Simulation summary

* La4OsRhCl2 [P2/m]: r²SCAN+rVV10 nearest neighbours (La–Os) 2.80 Å, nearest neighbours (La–Rh) 2.86 Å, nearest neighbours (La–Cl) 3.21 Å
* C24H24Cl2N8O4Pt [P-1, no. 2]: r²SCAN+rVV10 nearest neighbours (N–H) 1.01 Å, nearest neighbours (C–H) 1.08 Å, nearest neighbours (C–O) 1.24 Å, nearest neighbours (C–N) 1.33 Å, nearest neighbours (C–C) 1.38 Å, nearest neighbours (Pt–N) 2.02 Å
* HfTe4Cl6 [P-1, no. 2]: r²SCAN+rVV10 nearest neighbours (Hf–Cl) 2.42 Å, nearest neighbours (Te–Te) 2.69 Å
* C18H13Br [P-1, no. 2]: r²SCAN+rVV10 nearest neighbours (C–H) 1.08 Å, nearest neighbours (C–C) 1.38 Å, nearest neighbours (C–Br) 1.90 Å
* RbPuSeS [R3m, no. 160]: r²SCAN+rVV10 nearest neighbours (Pu–S) 2.83 Å, nearest neighbours (Pu–Se) 2.93 Å, nearest neighbours (Rb–Se) 3.39 Å
* LiFe3Cl8 [C2/m]: r²SCAN+U+rVV10 nearest neighbours (Fe–Cl) 2.39 Å, nearest neighbours (Li–Cl) 2.51 Å
* Sc2CrIrO8 [Cmmm, no. 65]: DFT (r2SCAN) nearest neighbours (Cr–O) 1.82 Å, nearest neighbours (Ir–O) 1.88 Å, nearest neighbours (Sc–O) 2.07 Å
* La8Bi5Te [I-4]: r²SCAN+rVV10 nearest neighbours (La–Te) 3.23 Å, nearest neighbours (La–Bi) 3.26 Å